DFT results

1. LiNi₄Cd in F-43m: r2SCAN meta-GGA interband part of Im ε(ω) at a photon energy of 3 eV 11, interband part of Im ε(ω) at a photon energy of 5 eV 5.5
2. In₅SnBi₂ in Pbam: r2SCAN+rVV10 interband part of Im ε(ω) at a photon energy of 0.5 eV 195, interband part of Im ε(ω) at a photon energy of 0.75 eV 108, interband part of Im ε(ω) at a photon energy of 1 eV 79, interband part of Im ε(ω) at a photon energy of 1.25 eV 56, interband part of Im ε(ω) at a photon energy of 1.5 eV 39, interband part of Im ε(ω) at a photon energy of 2 eV 24
3. Fe₃Ni₂ in R-3m: r2SCAN meta-GGA interband part of Im ε(ω) at a photon energy of 3 eV 16, interband part of Im ε(ω) at a photon energy of 5 eV 6.1
4. δ-tantalum(III) nitride: r2SCAN meta-GGA interband part of Im ε(ω) at a photon energy of 3 eV 1.8, interband part of Im ε(ω) at a photon energy of 5 eV 3.4
5. Pd₂V₃TeS₆ in P-62m: r2SCAN meta-GGA interband part of Im ε(ω) at a photon energy of 0.5 eV 29, interband part of Im ε(ω) at a photon energy of 0.75 eV 28, interband part of Im ε(ω) at a photon energy of 1 eV 20, interband part of Im ε(ω) at a photon energy of 1.25 eV 12, interband part of Im ε(ω) at a photon energy of 1.5 eV 15, interband part of Im ε(ω) at a photon energy of 2 eV 18
6. Ba₃Ag₄Zn₂ in C2/m: r2SCAN meta-GGA interband part of Im ε(ω) at a photon energy of 3 eV 3.3, interband part of Im ε(ω) at a photon energy of 5 eV 3.3
7. CaPt₂O₆ in P-31m: r2SCAN meta-GGA interband part of Im ε(ω) at a photon energy of 0.5 eV 13, interband part of Im ε(ω) at a photon energy of 0.75 eV 15, interband part of Im ε(ω) at a photon energy of 1 eV 4.1, interband part of Im ε(ω) at a photon energy of 1.25 eV 0.24, interband part of Im ε(ω) at a photon energy of 1.5 eV 0.77, interband part of Im ε(ω) at a photon energy of 2 eV 0.83
8. Ba₂Pt₃Zn₅ in Ibam: r2SCAN meta-GGA interband part of Im ε(ω) at a photon energy of 3 eV 9.0, interband part of Im ε(ω) at a photon energy of 5 eV 4.3
9. La₂RuPd in P4/mmm: r2SCAN meta-GGA interband part of Im ε(ω) at a photon energy of 3 eV 14, interband part of Im ε(ω) at a photon energy of 5 eV 8.4
10. ScNiIrSi3 in I4/mmm: r2SCAN meta-GGA interband part of Im ε(ω) at a photon energy of 0.5 eV 53, interband part of Im ε(ω) at a photon energy of 0.75 eV 38, interband part of Im ε(ω) at a photon energy of 1 eV 29, interband part of Im ε(ω) at a photon energy of 1.25 eV 18, interband part of Im ε(ω) at a photon energy of 1.5 eV 18, interband part of Im ε(ω) at a photon energy of 2 eV 16
11. LaAu₄Zn₂Al in R-3m: r2SCAN meta-GGA interband part of Im ε(ω) at a photon energy of 0.5 eV 74, interband part of Im ε(ω) at a photon energy of 0.75 eV 61, interband part of Im ε(ω) at a photon energy of 1 eV 40, interband part of Im ε(ω) at a photon energy of 1.25 eV 32, interband part of Im ε(ω) at a photon energy of 1.5 eV 26, interband part of Im ε(ω) at a photon energy of 2 eV 21
12. LiMgPdSb in F-43m: r2SCAN meta-GGA interband part of Im ε(ω) at a photon energy of 0.5 eV 12, interband part of Im ε(ω) at a photon energy of 0.75 eV 11, interband part of Im ε(ω) at a photon energy of 1 eV 12, interband part of Im ε(ω) at a photon energy of 1.25 eV 9.0, interband part of Im ε(ω) at a photon energy of 1.5 eV 8.2, interband part of Im ε(ω) at a photon energy of 2 eV 13